First-principles data

ωB97M-V/SMD//B3LYP-D4 with no outer waters predicts that [ScF₆]³⁻ in aqueous solution (octahedral, S = 0) has a WBO(Sc–F) of 0.47.